Simulation summary

DFT-r2SCAN predicts that La4Ni3Ir [Pmm2] has a r2SCAN electron-phonon resistivity at 300 K in the lowest-resistivity direction of 33.67 μΩ-cm. DFT-r2SCAN gives SbSiTe3 [R-3] (carriers: electrons, per-atom: 0.05) a r2SCAN superconducting transition temperature at a doping of 0.05 electrons per atom of 9.9 K, a T_c (anisotropic, r2SCAN, 0.05 e⁻/atom doping) of 10.1 K, a r2SCAN electron-phonon coupling constant λ at a doping of 0.05 electrons per atom of 1.60 and a r2SCAN logarithmically averaged phonon energy ħω_log with 0.05 added electrons per atom of 6.1 meV. DFT (LDA) predicts that Hf2SnN MAX phase [P63/mmc] has a ρ_calc of 12.79 g/cm^3, an energy relative to competing phases of 23 meV/atom and a DOS at the Fermi level of 0.36 per eV per atom. DFT-r2SCAN gives Ba2YCu2CoO7 [Pmmm] a ρ_calc of 6.33 g/cm^3, an energy relative to competing phases of 32 meV/atom, a cohesive energy of 5.27 eV per atom and a DOS at the Fermi level of 0.17 per eV per atom.